| Compound | Space group | System | Functional | Result |
|---|---|---|---|---|
| Ir3WO8 | Immm | - | BLYP | density of states within about 0.4 eV of the Fermi level 0.446 states/eV per atom; largest spin moment on one atom 0.000 μB |
| ZrMo4VN6 | No. 146 | in the ZrNb4VN6 lattice | r²SCAN+SOC | density of states within about 0.4 eV of the Fermi level 0.617 states/eV per atom |